DFT results

- single H2O molecule on suspended graphene with one H-terminated nanopore (one six-atom ring missing, one H on each of 6 rim atoms), at the equilibrium physisorption geometry: r2SCAN+rVV10 largest displacement of an atom of the sheet 0.17 Å, net spin moment 0.00 μB